Simulation summary

Compound & Theory & Result \\
\hline
F-43m GaAs(100) on Cmc21 SrBi2Ta2O9(100) & r2SCAN+rVV10 & minimum distance across the interface d_min 1.88 Å; interface dipole 0.311 eV \\
strontium pyrotantalate (010)/indium nitride (11-20) & r2SCAN+rVV10 with HSE06 band edges & hole barrier from Sr₂Ta₂O₇ into InN -2.34 eV; electron barrier from InN into Sr₂Ta₂O₇ 1.34 eV \\